mBEEF run on ZnHgTe₂ (space group Pmn2₁), (100) surface, 4.4 Å slab finished: VBM depth below vacuum = 5.54 eV
optB88-vdW run on Ga₂InTeSe₂ (space group P3m1), neutral Ga vacancy (V_Ga) (next to 1 In and 3 Se), 48-atom cell, μ_i = μ_i(pure element) (remark: doubtful: it includes the strain energy of another functional's geometry) finished: E_f = 2.12 eV